Computed values

Compound  Space group  Case  Functional  Result
Zr6CrSb2  P-62m  -0.5% uniaxial strain along [1-100]  HISS  average DOS within approximately ±0.2 eV of the Fermi level 0.392 states/eV per atom; strain energy per atom 0.235 meV per atom; longitudinal stress in uniaxial tension (+) or compression (−) -0.744 GPa
tetragonal ScY<sub>4</sub>P<sub>5</sub>  I4/m  -  LDA  average DOS within approximately ±0.2 eV of the Fermi level 0.121 states/eV per atom
TiCr2S6  C2/m  -1.5% uniaxial strain along [010]  r2SCAN+SOC  average DOS within approximately ±0.2 eV of the Fermi level 0.388 states/eV per atom; largest on-site spin moment 2.706 μB; highest atom-resolved orbital moment m<sub>L</sub> in absolute value 0.017 μB
rhombohedral RhCaH<sub>6</sub>  R-3m  -  HSE  average DOS within approximately ±0.2 eV of the Fermi level 0.109 states/eV per atom
rhombohedral Zn<sub>2</sub>HgBa  R3m  on the lattice of BaMgZn2  r²SCAN  average DOS within approximately ±0.2 eV of the Fermi level 0.730 states/eV per atom; average Fermi velocity 4.742 10⁵ m/s
MgTiCdGa  Pmmm  -1% biaxial strain in the (010) plane  GGA-PBEsol  average DOS within approximately ±0.2 eV of the Fermi level 0.480 states/eV per atom; average Fermi velocity 4.222 10⁵ m/s; strain energy per atom 2.126 meV per atom; half-trace of the in-plane stress tensor (compression negative) -1.739 GPa
tetragonal Ni<sub>2</sub>ZrSi<sub>2</sub>  I4/mmm  +6.75% shear strain between [100] and [001]  r²SCAN  average DOS within approximately ±0.2 eV of the Fermi level 0.540 states/eV per atom; strain energy per atom 20.16 meV per atom; shear stress σ<sub>s</sub> 7.093 GPa
W3Co2Al3  P-62m  -  SOGGA  average DOS within approximately ±0.2 eV of the Fermi level 0.638 states/eV per atom
V2ReS3Se3  Cm  -  GGA-PBEsol  average DOS within approximately ±0.2 eV of the Fermi level 0.312 states/eV per atom; spin polarization near the Fermi level -35.80 %; largest on-site spin moment 0.562 μB
trigonal FeV<sub>2</sub>  P-3m1  on the lattice of V2Ru  LDA  average DOS within approximately ±0.2 eV of the Fermi level 1.235 states/eV per atom; average Fermi velocity 2.574 10⁵ m/s; largest on-site spin moment 0.000 μB
tetragonal Ag<sub>3</sub>Hf  P4/nmm  -  revTPSS  average DOS within approximately ±0.2 eV of the Fermi level 0.431 states/eV per atom
orthorhombic TiSiGe  Fdd2  -  r²SCAN  average DOS within approximately ±0.2 eV of the Fermi level 0.345 states/eV per atom
orthorhombic NiCaSi<sub>2</sub>  Cmcm  -  SCAN  average DOS within approximately ±0.2 eV of the Fermi level 0.386 states/eV per atom
trigonal LaIn<sub>2</sub>NaP<sub>2</sub>  P-3m1  on the lattice of NaLi2LaP2  GGA-PBEsol  average DOS within approximately ±0.2 eV of the Fermi level 0.422 states/eV per atom
rhombohedral CrNb<sub>3</sub>Zr<sub>2</sub>  R-3m  -  LDA  average DOS within approximately ±0.2 eV of the Fermi level 1.603 states/eV per atom
monoclinic Ru<sub>3</sub>Mo<sub>2</sub>W<sub>3</sub>  Pm  at 5 GPa  r²SCAN  average DOS within approximately ±0.2 eV of the Fermi level 0.931 states/eV per atom